{"compound": "SiH3Cl(a) → SiH3(a) + Cl(a) on Si-terminated NbSi2(10-12) predosed to a coverage of 5.2 I atoms/nm²", "system": "A = 1.53 nm²", "method": "harmonic transition-state theory on optB88-vdW//rev-vdW-DF2", "remark": "the same calculation in rev-vdW-DF2 missed its lab check on clean surfaces' barriers; the layer rearranges into a higher form than its reference, and a lower one may exist; an adsorbed state may be short-lived; the saddle has no imaginary mode on a rigid slab; the surface itself rearranges", "log10 of the site-normalized backward rate constant in s⁻¹ at unit coverages, 300 °C": 2.0}
{"compound": "SiH3–Cl bond-breaking step SiH3Cl* → SiH3* + Cl* on Si-terminated t-MoSi2(112) with 1.8 C6H6 nm⁻² preadsorbed", "system": "A = 1.65 nm²", "method": "harmonic transition-state theory on RPBE//rev-vdW-DF2", "remark": "an adsorbed state may be short-lived", "log10 of the site-normalized backward rate constant in s⁻¹ at unit coverages, 300 °C": -1.3}
{"compound": "reaction N2H4* → 2 NH2* on Rh(211) precovered with 1.7 hfac per nm²", "system": "1.78 nm² cell, hfac: hexafluoroacetylacetonate", "method": "harmonic transition-state theory on r²SCAN+rVV10//rev-vdW-DF2", "remark": "the same calculation in rev-vdW-DF2 missed its lab check on clean surfaces' barriers; the layer has a lower arrangement that the search missed; the search may have missed a lower arrangement of the layer; the slab's lower magnetic state isn't used", "log10 of the site-normalized backward rate constant in s⁻¹ at unit coverages, 300 °C": -7.8}
{"compound": "H transfer to the surface (Si3H8* → SiH3SiH2SiH2* + H*) on the Si-terminated (112) slab of tetragonal WSi2 with a preadsorbed O layer of 12.9 atoms nm⁻²", "system": "A = 1.24 nm²", "method": "harmonic transition-state theory on rev-vdW-DF2", "remark": "this method missed its lab check on clean surfaces' barriers; the surface itself rearranges; may include a further rebuilding of the surface", "log10 of the site-normalized backward rate constant in s⁻¹ at unit coverages, 300 °C": 0.4, "log10 of the probability of reaction per impinging gas molecule at 300 °C, provided the layer does not block it": -9.2}
{"compound": "reaction Ti(cyclo[CCHCHCHCH])(N(CH3)2)3* → Ti(N(CH3)2)3* + cyclo[CCHCHCHCH]* on Si/Ti-terminated C54-TiSi2(131) (axes a < b < c)", "method": "harmonic transition-state theory on rev-vdW-DF2", "remark": "this method missed its lab check on barriers; the barrier may be too low, as DFT didn't follow the whole path", "log10 of the site-normalized backward rate constant in s⁻¹ at unit coverages, 300 °C": -8.5}
{"compound": "dissociation of adsorbed H2 into 2 H adatoms on Ru(0001) with C2H5 preadsorbed at 5.9 nm⁻²", "system": "A = 1.02 nm²", "method": "harmonic transition-state theory on rev-vdW-DF2", "remark": "this method missed its lab check on clean surfaces' barriers; no saddle, as the path falls straight to the products", "log10 of the site-normalized backward rate constant in s⁻¹ at unit coverages, 300 °C": 5.1}
{"compound": "reaction Ir(MeCp)(cod)* + O* → Ir(cyclo[CCH2CH2CHCHCH2CH2CH])(MeCp)* + OH* on Ir(100)", "system": "cod: 1,5-cyclooctadiene", "method": "harmonic transition-state theory on RPBE//rev-vdW-DF2", "remark": "an adsorbate's ring lies on the surface, and has nearly left its metal; a lower path, on which other bonds change too, may exist", "log10 of the site-normalized backward rate constant in s⁻¹ at unit coverages, 300 °C": -10.6}
{"compound": "the reaction AlI3* → AlI2* + I* on Al/Rh-terminated RhAl(110)", "method": "harmonic transition-state theory on rev-vdW-DF2", "remark": "this method missed its lab check on barriers; a pose with a barely broken bond is lower; it probably has a faster way to split; no saddle, as the path falls straight to the products", "log10 of the site-normalized backward rate constant in s⁻¹ at unit coverages, 300 °C": 9.8}
{"compound": "reaction AlH2(hfac)* → AlH(hfac)* + H* on Cu(111)", "system": "hfac: hexafluoroacetylacetonate", "method": "harmonic transition-state theory on rev-vdW-DF2", "remark": "this method missed its lab check on barriers; the saddle is mainly another motion than the bond's breaking", "log10 of the site-normalized backward rate constant in s⁻¹ at unit coverages, 300 °C": 10.8, "log10 γ at 300 °C, γ = reaction probability per gas-surface collision": 0.0}
{"compound": "elementary step SiH3Cl(ads) → SiH2Cl(ads) + H(ads) on CO-precovered (5.7 nm⁻²) δ-Ni2Si(100) with Ni termination, indexed in the b < a < c setting", "system": "A = 1.05 nm²", "method": "harmonic transition-state theory on RPBE//rev-vdW-DF2", "remark": "the layer rearranges into a higher form than its reference, and a lower one may exist", "log10 of the site-normalized backward rate constant in s⁻¹ at unit coverages, 300 °C": 13.1, "log10 of the probability of reaction per impinging gas molecule at 300 °C, provided the layer does not block it": -0.5}
{"compound": "Al(CH3)3Cl(a) → Al(CH3)2Cl(a) + CH3(a) at the Al-terminated NiAl(100) surface", "method": "harmonic transition-state theory on optB88-vdW//rev-vdW-DF2", "remark": "the same calculation in rev-vdW-DF2 missed its lab check on barriers", "log10 of the site-normalized backward rate constant in s⁻¹ at unit coverages, 300 °C": 2.1}
{"compound": "HBr* + * → Br* + H* on Hf/N-terminated HfN(100), with * a surface site", "method": "harmonic transition-state theory on RPBE//rev-vdW-DF2", "remark": "probably too high; no saddle, as the path falls straight to the products; a reactant or product has no intact minimum", "log10 of the site-normalized backward rate constant in s⁻¹ at unit coverages, 300 °C": -9.0}